[r²SCAN shifted to the HSE06 gap] CdTlF₃ [R3c]: onset of direct absorption at 1 per μm = 5.26 eV, calculated onset above band gap = 0.11 eV, onset of direct absorption at 10 per μm = 5.35 eV, direct absorption at 589 nm = 0.00 per μm, efficiency of an ideal solar cell 0.5 μm thick by direct absorption = 0.0 %
[r²SCAN shifted to the HSE06 gap] MgB₂H₈ [F222]: onset of direct absorption at 1 per μm = 8.14 eV, calculated onset above band gap = 0.40 eV, onset of direct absorption at 10 per μm = 8.46 eV, direct absorption at 589 nm = 0.00 per μm, efficiency of an ideal solar cell 0.5 μm thick by direct absorption = 0.0 %
[r²SCAN+rVV10 shifted to the HSE06 gap] HgTl₃Na₃Br₈ [R3̄m]: onset of direct absorption at 1 per μm = 3.39 eV, calculated onset above band gap = 0.70 eV, onset of direct absorption at 10 per μm = 4.59 eV, direct absorption at 589 nm = 0.00 per μm, efficiency of an ideal solar cell 0.5 μm thick by direct absorption = 2.3 %
[r²SCAN+U shifted to the HSE06 gap] CoMoO₃(SeO₃)·H₂O [P1̄]: onset of direct absorption at 1 per μm = 3.42 eV, calculated onset above band gap = 0.07 eV, onset of direct absorption at 10 per μm = 3.80 eV, direct absorption at 589 nm = 0.00 per μm, efficiency of an ideal solar cell 0.5 μm thick by direct absorption = 1.6 %
[r²SCAN shifted to the HSE06 gap] Ac₂SeSF₂ [P3̄m1]: onset of direct absorption at 1 per μm = 3.25 eV, calculated onset above band gap = 0.09 eV, onset of direct absorption at 10 per μm = 4.45 eV, direct absorption at 589 nm = 0.00 per μm, efficiency of an ideal solar cell 0.5 μm thick by direct absorption = 2.4 %
[r²SCAN shifted to the HSE06 gap] NaLi5Br6 [C2/m]: onset of direct absorption at 1 per μm = 6.01 eV, calculated onset above band gap = 0.02 eV, onset of direct absorption at 10 per μm = 6.69 eV, direct absorption at 589 nm = 0.00 per μm, efficiency of an ideal solar cell 0.5 μm thick by direct absorption = 0.0 %
[r²SCAN shifted to the HSE06 gap] CdSrP₄O₁₂ [P2₁/c]: onset of direct absorption at 1 per μm = 7.02 eV, calculated onset above band gap = 0.41 eV, onset of direct absorption at 10 per μm = 7.87 eV, direct absorption at 589 nm = 0.00 per μm, efficiency of an ideal solar cell 0.5 μm thick by direct absorption = 0.0 %
[r²SCAN shifted to the HSE06 gap] CdRhKH₆ [P312]: onset of direct absorption at 1 per μm = 4.36 eV, calculated onset above band gap = 1.11 eV, onset of direct absorption at 10 per μm = 5.03 eV, direct absorption at 589 nm = 0.00 per μm, efficiency of an ideal solar cell 0.5 μm thick by direct absorption = 0.0 %
[r²SCAN shifted to the HSE06 gap] SrCa₄P₃O₁₂F [P6₃]: onset of direct absorption at 1 per μm = 8.23 eV, calculated onset above band gap = 0.75 eV, onset of direct absorption at 10 per μm = 8.55 eV, direct absorption at 589 nm = 0.00 per μm, efficiency of an ideal solar cell 0.5 μm thick by direct absorption = 0.0 %
[r²SCAN+rVV10 shifted to the HSE06 gap] C₈H₂₄N₄O₂₀P₄ [P1̄]: onset of direct absorption at 1 per μm = 7.33 eV, calculated onset above band gap = 0.32 eV, onset of direct absorption at 10 per μm = 8.16 eV, direct absorption at 589 nm = 0.00 per μm, efficiency of an ideal solar cell 0.5 μm thick by direct absorption = 0.0 %
[r²SCAN+rVV10 shifted to the HSE06 gap] AlBr3 [P21/c]: onset of direct absorption at 1 per μm = 5.33 eV, calculated onset above band gap = 0.12 eV, onset of direct absorption at 10 per μm = 6.05 eV, direct absorption at 589 nm = 0.00 per μm, efficiency of an ideal solar cell 0.5 μm thick by direct absorption = 0.0 %
[r²SCAN+rVV10 shifted to the HSE06 gap] RbTlCdBr4 [P21/m]: onset of direct absorption at 1 per μm = 4.64 eV, calculated onset above band gap = 0.20 eV, onset of direct absorption at 10 per μm = 4.85 eV, direct absorption at 589 nm = 0.00 per μm, efficiency of an ideal solar cell 0.5 μm thick by direct absorption = 0.0 %